Q: What does r²SCAN give for a periodically ordered alloy containing 1 Al_Ru per 16 Ru lattice sites in Ru in #194 (neutral Ru15Al cell of symmetry P-6m2, in tension along [0001], other stresses relaxed) (remark: run without spin, though a magnetic state lies lower at the highest stress)?
A: The interatomic distance for the most elongated Ru–Ru neighbor pair under 12.5% tensile strain is 3.015 Å, the interatomic distance for the most elongated Ru–Ru neighbor pair under 15% tensile strain is 3.111 Å and the interatomic distance for the most elongated Ru–Ru neighbor pair under 17.5% tensile strain is 3.200 Å.